Simulation summary

Formula	System	Functional	Wiberg bond order from Ga to the ligand's phosphoryl O	Lowest Wiberg bond order from Ga to water	Highest Wiberg bond order from Ga to water
aqueous-phase [Ga(H2PO4)(H2O)5]2+	octahedral, singlet, ligand bound by 1 phosphoryl O, protonated at phosphoryl O ×2; ligand, in any protonation state: phosphate	ωB97M-V/SMD//B3LYP-D4 with no outer waters	0.51	0.38	0.42